Q: What does DFT-r2SCAN give for Sn5Pb2Si3 (Imm2) (+1% biaxial strain in the (001) plane, other dimensions held)?
A: The density of states within about 0.2 eV of the Fermi level is 0.152 states/eV per atom.

Task: estimate the TPSS result for YbPt5 (P6/mmm) (+2.4% uniaxial strain along [0001]) (remark: doubtful: the average over energy may be far from the value at the Fermi level itself, and can even change the other way).
Answer: density of states within about 0.2 eV of the Fermi level 0.635 states/eV per atom